When ZrTi4Ir (0 1 0) (space group C2/m, no. 12) (film 6.7 angstroms in thickness) is calculated with PBEsol, the work function is 4.3 eV.

We ran HSE06 on the point defect Te_{S} (site 2 of 4) in a sheet of TaMo3S4Se4 (1 in every 12 substituted) (remark: doubtful) and found that its work function is 5.5 eV.

When Au2Cu3In (10-10) (space group P-62m, no. 189) (film 17.0 angstroms in thickness) is calculated with PBEsol, the work function is 4.9 eV.

When UNi2P2 (1 0 0) (space group I4/mmm, no. 139) (film 3.7 angstroms in thickness) is calculated with PBEsol+SOC, the work function is 4.6 eV.

When the (101) surface of HfTa2Al2 (space group P4/mbm) (10.8 Å film) is calculated with HISS, the work function is 3.9 eV.

We ran v2-sregTM on a (100) film of LaBi3 (about 9 Å thick ({110} on the underlying tetragonal axes), with Pb for the outermost Bi) and found that its work function is 3.5 eV.

When the (10-10) surface of Mg6ZnIn2 (space group P-62m) (7.0 Å film) is calculated with HSE06, the work function is 4.0 eV.

We ran HSE12s on the (0001) surface of RhZn2Ga (space group P63/mmc) (15.8 Å film) and found that its work function is 4.1 eV.

We ran HSE06 on HfTiCu (1 1 0) (space group I4mm, no. 107) (film 4.3 angstroms in thickness) and found that its work function is 4.2 eV.

We ran r2SCAN on a slab model of the (010) surface of PdZn5 (thickness ≈ 12 Å, In substituted for the outermost Zn) and found that its work function is 3.9 eV.

When NbNi2Al (10-10) (space group P6_3/mmc, no. 194) (film 10.4 angstroms in thickness) is calculated with r2SCAN, the work function is 4.1 eV.

We ran SOGGA on Fe5PtPdNi3 (0 1 0) (space group Amm2, no. 38) (film 3.6 angstroms in thickness) and found that its work function is 4.7 eV.

When a slab model of the (101) surface of W2Mo (parent-cubic {310} orientation, thickness of about 12 Å, with replacement of the outermost tungsten by tantalum) is calculated with PBEsol, the work function is 3.9 eV.

When a neutral Se vacancy (next to 3 In) in a sheet of InSe2 (24-atom cell) is calculated with PBEsol (remark: doubtful), the work function is 5.9 eV.

When Y6As5Bi (0 1 0) (space group C2/m, no. 12) (film 18.6 angstroms in thickness) is calculated with r2SCAN, the work function is 3.7 eV.

We ran PBEsol on Mn2Te3 (10-11) (space group P6_3/mcm, no. 193) (film 4.0 angstroms in thickness) and found that its work function is 4.8 eV.

We ran HSE06 on a (110) film of PtAuGa2 (about 9 Å thick (on the ordered crystal's own axes)) and found that its work function is 4.2 eV.

When the (11-20) surface of BaPdAg2 (space group R-3m) (4.6 Å film) is calculated with HLE17, the work function is 2.8 eV.

When Ca2Ni (1 0 0) (space group Cmcm, no. 63) (film 8.3 angstroms in thickness) is calculated with r²SCAN+rVV10, the work function is 2.8 eV.

When the (100) surface of CoNi2Cu (space group I4/mmm) (7.0 Å film) is calculated with PBEsol, the work function is 4.9 eV.

We ran PBEsol on MgZrNi2 (0 1 0) (space group Amm2, no. 38) (film 6.7 angstroms in thickness) and found that its work function is 3.7 eV.

When TiPt5 (1 0 0) (space group Cmmm, no. 65) (film 5.8 angstroms in thickness) is calculated with HISS, the work function is 5.1 eV.

When the point defect v_{S}^{×} (next to 1 Mo and 2 Zr) in a sheet of ZrWMoS6 (27-atom supercell) is calculated with mBEEF (remark: doubtful), the work function is 5.9 eV.

We ran PBEsol on the (100) surface of SrSiAs2O8 (space group C2/m) (7.9 Å film) and found that its work function is 7.3 eV.

When the point defect v_{Na}^{×} in a sheet of NaTaOCl4 (28-atom supercell) is calculated with SCAN, the work function is 8.2 eV.

We ran HSE06 on a slab model of the (001) surface of WCr (~13 Å thick ({110} of the parent cubic lattice)) and found that its work function is 5.0 eV.

We ran r²SCAN+SOC on PdAl4Si (1 1 0) (space group I4_1/amd, no. 141) (film 8.4 angstroms in thickness) and found that its work function is 4.5 eV.

When the (010) surface of Ag5In2Sn2 (space group P-1) (10.1 Å film) is calculated with HSE06, the work function is 4.1 eV.

We ran HSE06 on Ta8Sn (1 0 0) (space group I4/mmm, no. 139) (film 19.6 angstroms in thickness) and found that its work function is 4.1 eV.

When a slab model of the (100) surface of NiAl2 (~13 Å thick ({111} of the parent cubic lattice)) is calculated with r2SCAN, the work function is 4.5 eV.

When TaW4Mo (0 1 0) (space group P2_1/m, no. 11) (film 8.9 angstroms in thickness) is calculated with optB88-vdW, the work function is 4.9 eV.

When V2In (1 0 0) (space group I4/mmm, no. 139) (film 7.9 angstroms in thickness) is calculated with HSE06, the work function is 3.4 eV.